First-principles data

Crystal  Case  Theory  Remark  Result
bare θ-TaN(0001), ending in Ta  O atom (bonded to 3 Ta of the surface) of reacted acetic acid (split into C2H3O (on Ta), O (on Ta) and H (on Ta)), surface coverage 1.12 nm⁻²  r²SCAN ΔSCF on r²SCAN+rVV10 geometries  its lab check passed, but had no case like this; the surface is metastable, as it has a lower form; other products may be lower  O 1s BE (vs. E$_F$, one-point calibration to experiment) 530.46 eV
hydroxylated hexagonal La$_2$O$_3$(0001) with a surface OH concentration of 10.0 × 10¹⁴ cm⁻²  O atom (in C3H7AlO; bonded to C and Al) of the adsorbed product of the step O-H* + O-AlMe(OiPr)* → (O)2Al(OiPr)* + CH4 (earlier: AlMe2(OiPr) monomer binds at O-H and loses Me as CH4), surface coverage 0.83 nm⁻²  r²SCAN ΔSCF on r²SCAN+rVV10 geometries  its lab check passed, but had no case like this; one of several forms of this termination; the surface is metastable, as it has a lower form; the product may have lower forms; a little less sure, as it converged slowly  E$_B$(O 1s) (adsorbate-free surface E$_{vac}$ = 0, calibrated to one experimental line) 534.98 eV
m-HfO$_2$(010) between Mo(110) electrodes  O atom (bonded to 3 Hf at 2.06 to 2.08 Å; 2.5 Å from the defect's centre; 3.5 Å into the monoclinic HfO2(010) from the electrode's outer plane) at an O vacancy (4.0 Å into the monoclinic HfO2(010) from the electrode's outer plane) in a stack  LAK ΔSCF on r²SCAN geometries  atoms' shifts narrowly missed their lab check; one small model of the interface; the oxide's binding energies are probably too high  O 1s core-electron binding energy (CEBE) from the Fermi level, with one-line calibration to experiment 530.87 eV
(0001)-oriented wurtzite-phase ZnO, surface-hydroxylated to 5.6 bridging OH groups/nm²  surface O atom (bonded to 2 H and Zn; donating an H bond to Cl, donating 2 H bonds to O; 0.6 Å above the adsorbate-free surface's top heavy atom) beside reacted Cl2 (split into Cl (on Zn) and Cl (on O and Zn)), surface coverage 0.92 nm⁻²  PBEsol ΔSCF on r²SCAN+rVV10 geometries  its lab check passed, but had no case like this; the slab has an unscreened polarization field; the slab's own field lowers the top's lines by roughly 0.2 eV against the substrate's; other products may be lower  E$_B$(O 1s) (adsorbate-free surface E$_{vac}$ = 0, calibrated to one experimental line) 535.70 eV; O 1s chemical shift referenced to the substrate's own O 1s line 2.17 eV
hydroxylated m-ZrO$_2$($\bar{1}$11) slab with 4.5 bridge-bonded OH per nm² of surface  surface O atom (bonded to Zr, and to Hf of the adsorbate; accepting an H bond from O; 0.4 Å above the adsorbate-free surface's top heavy atom) beside the adsorbed product of the step O-Hf(NEtMe)3* + H2O → O-Hf(NEtMe)2(OH)* + HNEtMe (earlier: Hf(NEtMe)4 binds at O-H and loses NEtMe as HNEtMe), surface coverage 0.75 nm⁻²  r²SCAN ΔSCF on r²SCAN+rVV10 geometries  its lab check passed, but had no case like this; the product may have lower forms  E$_B$(O 1s) (adsorbate-free surface E$_{vac}$ = 0, calibrated to one experimental line) 534.54 eV; O 1s chemical shift referenced to the substrate's own O 1s line -0.12 eV; initial-state term of ΔE$_B$(O 1s) relative to the substrate line -0.21 eV; screening component of the substrate-referenced oxygen 1s binding-energy shift 0.09 eV
GaN(0001) with OH (θ = 3/4) and H$_2$O (θ = 1/4) coadsorbed on separate top-layer Ga atoms  surface O atom (bonded to H and Ga, and to Al of the adsorbate; donating an H bond to O; level with the adsorbate-free surface's top heavy atom; one of 2 alike) beside the adsorbed product of the step O-H* + AlMe3 → O-AlMe2* + CH4, surface coverage 0.95 nm⁻²  r²SCAN ΔSCF on r²SCAN+rVV10 geometries  its lab check passed, but had no case like this; the slab has an unscreened polarization field; the surface is metastable, as it has a lower form; the slab's own field lowers the top's lines by roughly 0.2 eV against the substrate's; the product may have lower forms  E$_B$(O 1s) (adsorbate-free surface E$_{vac}$ = 0, calibrated to one experimental line) 536.99 eV
SiO$_2$(101) (α-cristobalite) with 4.9 Si-H per nm²  surface O atom (bonded to 2 Si, and to Al of the adsorbate; 0.1 Å above the adsorbate-free surface's top heavy atom) beside intact adsorbed AlCl3, surface coverage 0.61 nm⁻²  HSE06 ΔSCF on r²SCAN+rVV10 geometries  its lab check passed, but had no case like this  E$_B$(O 1s) (adsorbate-free surface E$_{vac}$ = 0, calibrated to one experimental line) 538.95 eV; O 1s chemical shift referenced to the substrate's own O 1s line 1.32 eV
non-crystalline InGaZnO$_4$ carrying 6.9 OH per nm² of surface  surface O atom (bonded to H and Ga, and to Ti of the adsorbate; 1.2 Å below the adsorbate-free surface's top heavy atom) beside the adsorbed product of the step O-TiCl3* + H2O → O-TiCl2(OH)* + HCl (earlier: TiCl4 binds at O-H and loses Cl as HCl), surface coverage 0.86 nm⁻²  HSE06 ΔSCF on r²SCAN+rVV10 geometries  its lab check passed, but had no case like this; one small patch, and a learned potential made the glass; the surface is metastable, as it has a lower form; the product may have lower forms  E$_B$(O 1s) (adsorbate-free surface E$_{vac}$ = 0, calibrated to one experimental line) 536.67 eV; O 1s chemical shift referenced to the substrate's own O 1s line 2.14 eV
bare, unpassivated amorphous Al$_2$O$_3$  surface O atom (bonded to 3 Al; 3.2 Å below the adsorbate-free surface's top heavy atom) beside reacted EtOH (split into C2H5O (on Al) and H (on O)), surface coverage 0.90 nm⁻²  PBEsol ΔSCF on r²SCAN+rVV10 geometries  one small patch, and a learned potential made the glass; other products may be lower  E$_B$(O 1s) (adsorbate-free surface E$_{vac}$ = 0, calibrated to one experimental line) 537.07 eV; O 1s chemical shift referenced to the substrate's own O 1s line 0.18 eV
hydroxylated monoclinic HfO2(-111), with 2.3 terminal OH, 2.3 bridging OH and 2.3 H2O per nm²  surface O atom (bonded to 2 Hf, and to C of the adsorbate; 1.0 Å below the adsorbate-free surface's top heavy atom) beside intact adsorbed hexafluoroacetylacetone (enol), coverage 0.76 per nm²  r²SCAN ΔSCF on r²SCAN+rVV10 geometries  its lab check passed, but had no case like this; at best metastable, as a reacted form is lower; a bond of the surface opens  E$_B$(O 1s) (adsorbate-free surface E$_{vac}$ = 0, calibrated to one experimental line) 536.25 eV; O 1s chemical shift referenced to the substrate's own O 1s line 1.51 eV; initial-state term of ΔE$_B$(O 1s) relative to the substrate line 0.87 eV; screening component of the substrate-referenced oxygen 1s binding-energy shift 0.64 eV
hydroxylated MgO(111), with 13.1 bridging OH per nm²  surface O atom (bonded to 2 H and 3 Mg; donating an H bond to F, donating an H bond to O; 0.2 Å above the adsorbate-free surface's top heavy atom) beside intact adsorbed WF6, coverage 1.09 per nm²  r²SCAN ΔSCF on r²SCAN+rVV10 geometries  its lab check passed, but had no case like this; at best metastable, as a reacted form is lower; a bond of the surface opens  E$_B$(O 1s) (adsorbate-free surface E$_{vac}$ = 0, calibrated to one experimental line) 536.36 eV; O 1s chemical shift referenced to the substrate's own O 1s line 4.13 eV; initial-state term of ΔE$_B$(O 1s) relative to the substrate line 3.12 eV; screening component of the substrate-referenced oxygen 1s binding-energy shift 1.01 eV
amorphous Si$_2$N$_2$O terminated with 1.7 NH$_2$, 3.4 OH and 3.4 NH per nm²  surface O atom (bonded to H and Si, and to Al of the adsorbate; donating an H bond to O; 1.3 Å below the adsorbate-free surface's top heavy atom) beside intact adsorbed AlMe2Cl, surface coverage 0.85 nm⁻²  r²SCAN ΔSCF on r²SCAN+rVV10 geometries  its lab check passed, but had no case like this; one small patch, and a learned potential made the glass; the surface is metastable, as it has a lower form  E$_B$(O 1s) (adsorbate-free surface E$_{vac}$ = 0, calibrated to one experimental line) 537.83 eV; O 1s chemical shift referenced to the substrate's own O 1s line 1.48 eV; initial-state term of ΔE$_B$(O 1s) relative to the substrate line 1.12 eV; screening component of the substrate-referenced oxygen 1s binding-energy shift 0.36 eV
β-Si$_3$N$_4$ (0001) facet functionalized with OH at 6.0/nm² and NH at 6.0/nm²  surface O atom (bonded to Si, and to Mo of the adsorbate; accepting an H bond from N; level with the adsorbate-free surface's top heavy atom) beside intact adsorbed MoF6, surface coverage 0.67 nm⁻²  HSE06 ΔSCF on r²SCAN+rVV10 geometries  its lab check passed, but had no case like this; the surface is metastable, as it has a lower form; a bond of the surface opens  E$_B$(O 1s) (adsorbate-free surface E$_{vac}$ = 0, calibrated to one experimental line) 537.22 eV
(2×1)-reconstructed Si(100) surface with each dimer atom capped by one H  O atom (in Cl2OV; bonded to V) of the adsorbed product of the step Si-H* + VOCl3 → Si-VOCl2* + HCl, surface coverage 0.85 nm⁻²  HSE06 ΔSCF on r²SCAN+rVV10 geometries  its lab check passed, but had no case like this; the product may have lower forms; less sure, as electrons probably drifted into a level that the hole pulls down  E$_B$(O 1s) (adsorbate-free surface E$_{vac}$ = 0, calibrated to one experimental line) 535.40 eV
hydroxylated anatase TiO$_2$(001) surface (4.7 terminal OH/nm²)  surface O atom (bonded to H and Ti, and to Al of the adsorbate; donating an H bond to O; level with the adsorbate-free surface's top heavy atom) beside intact adsorbed AlMe2Cl, surface coverage 0.78 nm⁻²  r²SCAN ΔSCF on r²SCAN+rVV10 geometries  its lab check passed, but had no case like this; the real surface's full reconstruction is left out; at best metastable, as a reacted form is lower  E$_B$(O 1s) (adsorbate-free surface E$_{vac}$ = 0, calibrated to one experimental line) 537.02 eV; O 1s chemical shift referenced to the substrate's own O 1s line 1.37 eV; initial-state term of ΔE$_B$(O 1s) relative to the substrate line 0.18 eV; screening component of the substrate-referenced oxygen 1s binding-energy shift 1.19 eV
hydroxylated bixbyite In2O3(111), with 3.4 bridging OH per nm²  O atom (in CH4GaO; bonded to H and Ga; accepting an H bond from O) of the adsorbed product of the step O-GaMe2* + H2O → O-GaMe(OH)* + CH4 (earlier: GaMe3 binds at O-H and loses Me as CH4), coverage 0.56 per nm²  r²SCAN ΔSCF on r²SCAN+rVV10 geometries  its lab check passed, but had no case like this; the product may have lower forms  E$_B$(O 1s) (adsorbate-free surface E$_{vac}$ = 0, calibrated to one experimental line) 536.08 eV; O 1s chemical shift referenced to the substrate's own O 1s line 2.21 eV; initial-state term of ΔE$_B$(O 1s) relative to the substrate line 0.39 eV; screening component of the substrate-referenced oxygen 1s binding-energy shift 1.82 eV
TiN(001)/monoclinic HfO$_2$(010)/TiN(001) capacitor  O atom (bonded to 3 Hf at 2.10 to 2.45 Å and 1 La at 2.29 Å; bonded to the added La; 3.2 Å into the monoclinic HfO2(010) from the electrode's outer plane) at La on Ti's site (1.0 Å outside the electrode's outer plane) in a stack  LAK ΔSCF on r²SCAN geometries  atoms' shifts narrowly missed their lab check; one small model of the interface; the stack has a lower, rebuilt form; includes a wider rearrangement of the stack; the oxide's binding energies are probably too high  O 1s core-electron binding energy (CEBE) from the Fermi level, with one-line calibration to experiment 530.77 eV
hydroxylated bixbyite Y2O3(111), with 3.1 bridging OH per nm²  O atom (in C5H7O2; bonded to C, and to Y of the surface; accepting an H bond from O) of reacted acetylacetone (enol) (split into C5H7O2 (on Y) and H (on O)), coverage 0.52 per nm²  PBEsol ΔSCF on r²SCAN+rVV10 geometries  its lab check passed, but had no case like this; other products may be lower  E$_B$(O 1s) (adsorbate-free surface E$_{vac}$ = 0, calibrated to one experimental line) 535.80 eV; O 1s chemical shift referenced to the substrate's own O 1s line 2.66 eV
bare (0001)-oriented titanium surface  O atom (in C2H3O; bonded to C, and to 3 Ti of the surface) of reacted acetic acid (split into C2H3O (on Ti) and OH (on Ti)), surface coverage 0.84 nm⁻²  RPBE ΔSCF on r²SCAN+rVV10 geometries  its lab check passed, but had no case like this; other products may be lower  O 1s BE (vs. E$_F$, one-point calibration to experiment) 532.19 eV
(2×1)-reconstructed Ge(100) surface with each dimer atom capped by one H  O atom (in O2; bonded to O, and to Ge of the surface; one of 2 alike) of reacted O2 (inserted into a surface Ge-Ge bond), surface coverage 0.78 nm⁻²  r²SCAN ΔSCF on r²SCAN+rVV10 geometries  other products may be lower; less sure, as electrons probably drifted into a level that the hole pulls down  E$_B$(O 1s) (adsorbate-free surface E$_{vac}$ = 0, calibrated to one experimental line) 535.88 eV
bare Cu(111)  O atom (bonded to C and P; one of 3 alike) of intact adsorbed PO(OMe)3, coverage 1.14 per nm²  RPBE ΔSCF on r²SCAN+rVV10 geometries  its lab check passed, but had no case like this; the hole is probably overscreened in this small cell; a charge-transfer final state, so the main line may lie higher  O 1s BE (vs. E$_F$, one-point calibration to experiment) 534.22 eV
bare β-Ga2O3(010)  surface O atom (bonded to 2 Ga, and to Mo of the adsorbate; 0.2 Å above the adsorbate-free surface's top heavy atom) beside reacted MoO2Cl2 (split into ClMoO2 (on Ga and O) and Cl (on Ga)), coverage 0.73 per nm²  HSE06 ΔSCF on r²SCAN+rVV10 geometries  its lab check passed, but had no case like this; the surface is metastable, as it has a lower form; other products may be lower  E$_B$(O 1s) (adsorbate-free surface E$_{vac}$ = 0, calibrated to one experimental line) 537.31 eV; O 1s chemical shift referenced to the substrate's own O 1s line 1.02 eV
bare TiN(100)  O atom (bonded to C, and to Ti of the surface) of intact adsorbed COS, coverage 0.86 per nm²  PBEsol ΔSCF on r²SCAN+rVV10 geometries  its lab check passed, but had no case like this  O 1s BE (vs. E$_F$, one-point calibration to experiment) 531.35 eV
bare Cu2O(111)  O atom (in C13H17HfO; bonded to C and Hf) of reacted Hf(MeCp)2Me(OMe) (split into C13H17HfO (on O) and CH3 (on Cu)), coverage 0.81 per nm²  PBEsol ΔSCF on r²SCAN+rVV10 geometries  its lab check passed, but had no case like this; another termination may be more stable; the surface is metastable, as it has a lower form; includes a rearrangement of the slab; other products may be lower; less sure, as electrons probably drifted into a level that the hole pulls down  E$_B$(O 1s) (adsorbate-free surface E$_{vac}$ = 0, calibrated to one experimental line) 536.48 eV; O 1s chemical shift referenced to the substrate's own O 1s line 0.47 eV